Calculated properties

fluorinated wurtzite-phase ZnO(10-10) carrying 11.9 F/nm², F atom (in F6W; bonded to W, and to Zn of the surface; one of 3 alike) of reacted WF6 (split into F5W (on O and Zn) and F (on Zn)), adsorbed at an areal density of 0.75/nm² / r2SCAN on r2SCAN+rVV10 geometries (remark: the surface is metastable, as it has a lower form; other products may be lower) / net Bader charge of the fluorine atom in the ground state: -0.69 e / Bader charge of F with the core hole (hole charge included): -0.01 e / screening electrons gained by the adsorbate with the core hole (Bader count, which overstates charge transfer): 0.22 / CLS_max − CLS_min for F 1s over like atoms (initial state): 0.51 eV
TiTaN2 [I4_1/amd], V_Ta–F complex, F next to 6 N, 2 Ta and 1 Ti, with one Ti shifted from its own site onto an Ta site / r2SCAN (remark: the real crystal is probably full of vacancies, unlike this ideal one) / q_Bader(F): -0.73 e / F Bader volume: 8.6 Å^3
(0001) surface of AlN with three fluorine atoms for every four outermost aluminum atoms, surface F atom (bonded to Al; level with the adsorbate-free surface's top heavy atom; F-Al 1.65 Å; one of 2 alike) beside reacted SiMe3Cl (split into C3H9Si (on F) and Cl (on Al)), adsorbed at an areal density of 1.00/nm² / r2SCAN on r2SCAN+rVV10 geometries (remark: the slab has an unscreened polarization field; other products may be lower) / net Bader charge of the fluorine atom in the ground state: -0.85 e / Bader charge of F with the core hole (hole charge included): -0.01 e
Si(100)-(2×1) with every dimer capped by one OH and one H, the OH groups aligned on one side of the row, F atom (in F2S, which has no bond to the surface; bonded to S; one of 2 alike) of reacted SF4 (split into F2S (with no bond to the surface) and 2 × F (on Si)), adsorbed at an areal density of 0.85/nm² / r2SCAN on r2SCAN+rVV10 geometries (remark: the surface is metastable, as it has a lower form; other products may be lower; less sure, as electrons probably drifted into a level that the hole pulls down; a charge-transfer final state, so the main line may lie higher) / Bader charge of F with the core hole (hole charge included): 0.03 e / screening electrons gained by the adsorbate with the core hole (Bader count, which overstates charge transfer): 0.46
adsorbate-free (100) surface of Si0.5Ge0.5 with p(2×2)-ordered tilted dimers, F atom (bonded to Ge of the surface) of reacted SF6 (split into F3S (on Ge), F (on Ge) and 2 × F (on Si)), adsorbed at an areal density of 0.82/nm² / r2SCAN on r2SCAN+rVV10 geometries (remark: one random arrangement of the alloy; other products may be lower) / net Bader charge of the fluorine atom in the ground state: -0.70 e / Bader charge of F with the core hole (hole charge included): 0.01 e / screening electrons gained by the adsorbate with the core hole (Bader count, which overstates charge transfer): 0.25
bare W(110) surface, F atom (bonded to C; one of 3 alike) of intact adsorbed CF3COOH, adsorbed at an areal density of 0.88/nm² / r2SCAN on r2SCAN+rVV10 geometries / net Bader charge of the fluorine atom in the ground state: -0.67 e / Bader charge of F with the core hole (hole charge included): 0.05 e / screening electrons gained by the adsorbate with the core hole (Bader count, which overstates charge transfer): 0.36 / CLS_max − CLS_min for F 1s over like atoms (initial state): 0.09 eV
bare Ta(110) surface, F atom (bonded to 3 Ta of the surface; one of 2 alike) of reacted XeF2 (split into Xe (with no bond to the surface) and 2 × F (on Ta)), adsorbed at an areal density of 0.81/nm² / r2SCAN on r2SCAN+rVV10 geometries (remark: other products may be lower) / net Bader charge of the fluorine atom in the ground state: -0.79 e / Bader charge of F with the core hole (hole charge included): -0.10 e / screening electrons gained by the adsorbate with the core hole (Bader count, which overstates charge transfer): 0.34